Crystal	Space group	Case	Method	Result
LuCu6Sc2In3O12	P-31m	temperature: 300, grain: 50	Boltzmann equation in PET-MAD, on a structure that the potential relaxed and DFT didn't	share of the heat-carrying phonons' scattering that is by four-phonon collisions at 300 K by the Boltzmann equation in a learned potential 14.8 %; free path beyond which half of the heat is carried at 300 K by the Boltzmann equation in a learned potential 113.2 nm; lattice thermal conductivity along a at 300 K by the Boltzmann equation in a learned potential 10.77 W/(m K); lattice thermal conductivity along b at 300 K by the Boltzmann equation in a learned potential 10.77 W/(m K); lattice thermal conductivity along c at 300 K by the Boltzmann equation in a learned potential 9.35 W/(m K); mean lattice thermal conductivity in grains of 50 nm at 300 K by the Boltzmann equation in a learned potential 4.48 W/(m K)
CsCdP	Cmce	-	HSE06	calculated least direct gap 1.36 eV; calculated band gap with spin-orbit coupling 1.35 eV